DFT results

| Crystal | Case | Functional | Remark | Result |
|---|---|---|---|---|
| Ru(0001) (clean surface) | bis(cyclopentadienyl)cobalt adsorbed on a full inhibitor layer of acetylacetone (enol) (bound by Hacac → C5H7O2* + ½ H2; 2.5 per nm²), less one molecule per cell,, 1.57 nm² supercell, gas pressure 10 Pa | transition-state theory on optB88-vdW//r2SCAN+rVV10 | not checked against measurements; with estimated vibrations | log10 of the equilibrium fractional coverage by the intact molecule at 250 °C, ignoring reactions -1.2 |
| AlN(0001), with NH2 on three in four of the top Al atoms and NH3 on the rest, carrying the product of Ru(PhEt)(Et-chd) → Ru(PhEt)* + Et-chd | H2 adsorbed, 1.00 nm² supercell, gas pressure 10 Pa | transition-state theory on r2SCAN+rVV10 | not checked against measurements; includes a rearrangement of the surface; the polar slab has an unscreened field; the precursor's own reaction is doubtful | log10 of the equilibrium fractional coverage by the intact molecule at 250 °C, ignoring reactions -7.3 |
| bare W(110) | tricarbonyl(cycloheptatriene)molybdenum adsorbed on a full inhibitor layer of butanethiol (bound by BuSH → C4H9S* + ½ H2; 6.1 per nm²), 1.48 nm² cell, gas at 10 Pa | transition-state theory on r2SCAN+rVV10 | not checked against measurements; its electronic state is in doubt; with estimated vibrations | log10 of the equilibrium fractional coverage by the intact molecule at 250 °C, ignoring reactions -10.5 |
| amorphous HfO2 with 6.7 OH/nm² | tetrakis(dimethylamido)hafnium adsorbed on a full inhibitor layer of dichlorodimethylsilane (bound by SiMe2Cl2 + H* → SiC2H6Cl* + HCl; 3.3 per nm²), 1.19 nm² supercell, gas pressure 10 Pa | transition-state theory on rev-vdW-DF2//r2SCAN+rVV10 | not checked against measurements; one patch of a glass that a learned potential made; with estimated vibrations | log10 of the equilibrium fractional coverage by the intact molecule at 250 °C, ignoring reactions -10.6 |
| Cl-covered Cu(100) (θ = 0.5 ML, fourfold hollow, c(2×2)) | tricarbonyl(trimethylenemethane)ruthenium adsorbed, 1.01 nm² supercell, gas pressure 10 Pa | transition-state theory on r2SCAN+rVV10 | not checked against measurements | log10 of the equilibrium fractional coverage by the intact molecule at 250 °C, ignoring reactions -9.2 |
| amorphous SiO2 with 4.1 OH/nm² | Co(CO)3(NO) adsorbed on a full inhibitor layer of (dimethylamino)trimethylsilane (bound by SiMe3(NMe2) + H* → SiC3H9* + C2H7N; 2.8 per nm²), 1.45 nm² supercell, gas pressure 10 Pa | transition-state theory on ωB97M-V//r2SCAN+rVV10 | not checked against measurements; its electronic state is in doubt; one patch of a glass that a learned potential made; the slab has a lower form; with estimated vibrations | log10 of the equilibrium fractional coverage by the intact molecule at 250 °C, ignoring reactions -8.5 |
| native oxide of molybdenum, modeled as amorphous MoO3 with 4.1 OH per nm² | MoCl5 adsorbed on a full inhibitor layer of pyridine (bound by pyridine → C5H4N* + H*; 2.0 per nm²), less one molecule per cell,, 1.46 nm² supercell, gas pressure 10 Pa | transition-state theory on HSE06-D3(BJ)//r2SCAN+rVV10 | not checked against measurements; its electronic state is in doubt; one patch of a glass that a learned potential made; with estimated vibrations | log10 of the equilibrium fractional coverage by the intact molecule at 400 °C, ignoring reactions -0.6 |
| Mo(110) (clean surface) | Mo(CO)6 adsorbed on a full inhibitor layer of diethyl sulfide (bound by Et2S → C2H5S* + C2H5*; 2.6 per nm²), 1.54 nm² supercell, gas pressure 10 Pa | transition-state theory on rev-vdW-DF2//r2SCAN+rVV10 | not checked against measurements; with estimated vibrations | log10 of the equilibrium fractional coverage by the intact molecule at 250 °C, ignoring reactions -8.6 |